When Fe2OF3 [Pmn21] is calculated with DFT (r2SCAN) (remark: not the ground state), the max. atomic spin moment ms is 4.067 Bohr magnetons.